Computed values

crystal & case & method & remark & ΔE_B(O 1s, initial state) with respect to the pristine-film O average [eV] & ΔE_B(O 1s, initial state) with respect to the same site in the defect-free cell [eV] \\
\hline
amorphous InGaZnO4 & O atom (bonded to 1 In, 1 Ga and 2 Zn; 2.70 Å from the defect) at an O vacancy holding one H (charge +1; as H on metal; the missing O was bonded to 1 In and 2 Zn; nearest metals Zn at 2.0 Å, In at 2.1 Å, Zn at 2.3 Å, Ga at 2.8 Å and Ga at 3.0 Å) & r²SCAN & not checked against measurements; a learned potential made the glass; without the cell's charged background, about 0.2 eV higher per unit of positive charge; with the core hole its sign may differ & 0.40 & 0.18 \\
amorphous In-Ga-Zn-O (In:Ga:Zn = 3:1:2) & O atom (bonded to 1 In and 2 Ga; to 1 In and 3 Ga without the defect; 2.12 Å from the defect) at an O vacancy (charge 0; the missing O was bonded to 2 In and 1 Ga; nearest metals In at 1.7 Å, In at 2.3 Å, Ga at 2.4 Å, Ga at 3.1 Å and Zn at 3.5 Å) & r²SCAN & not checked against measurements; a learned potential made the glass; it may ionize in a larger cell; with the core hole its sign may differ & -0.04 & 0.30 \\
amorphous In-Ga-Zn oxide (In:Ga:Zn = 2:1:1) & O atom (neighbours Ga at 1.83 Å (which has 4 O), Zn at 1.92 Å (4 O), In at 2.17 Å (5 O), In at 2.63 Å (6 O); 2.9 Å from the defect) at an O vacancy (charge +2; the missing O was bonded to 2 In and 1 Ga; nearest metals In at 2.3 Å, Ga at 2.4 Å, In at 2.4 Å, In at 2.7 Å and Ga at 3.5 Å) & r²SCAN & not checked against measurements; a learned potential made the glass; includes a lasting rearrangement of the glass; without the cell's charged background, about 0.2 eV higher per unit of positive charge; with the core hole its sign may differ & 0.36 & 0.57 \\
Ga2O3 with an amorphous structure & O atom (bonded to 3 Ga; 2.81 Å from the defect) at an O vacancy (charge 0; the missing O was bonded to 3 Ga; nearest metals Ga at 1.6 Å, Ga at 1.6 Å, Ga at 3.0 Å, Ga at 3.1 Å and Ga at 3.8 Å) & r²SCAN & not checked against measurements; a learned potential made the glass; with the core hole its sign may differ & -0.01 & -0.10 \\
amorphous In-Ga-Zn-O (In:Ga:Zn = 4:1:1) & O atom (bonded to 3 In and 1 Ga; to 2 In, 1 Ga and 1 Zn without the defect; 3.82 Å from the defect) at an O vacancy (charge 0; the missing O was bonded to 2 In and 1 Ga; nearest metals In at 1.6 Å, In at 1.8 Å, Ga at 2.8 Å, In at 3.2 Å and In at 3.9 Å) & r²SCAN & not checked against measurements; a learned potential made the glass; includes a lasting rearrangement of the glass; with the core hole its sign may differ & 0.23 & 0.24 \\
amorphous In-Zn oxide (In:Zn = 1:3) & O atom (bonded to 1 In and 3 Zn; 4.00 Å from the defect) at interstitial H (charge -1; as a hydroxyl; nearest metals Zn at 2.3 Å, Zn at 2.4 Å, In at 2.7 Å, Zn at 2.7 Å and Zn at 2.8 Å) & r²SCAN & not checked against measurements; a learned potential made the glass; it may ionize in a larger cell; metals trap two of the electrons, and in HSE06 such forms are almost never as stable as charge +1; without the cell's charged background, about 0.2 eV higher per unit of positive charge; with the core hole its sign may differ & -0.04 & -0.06 \\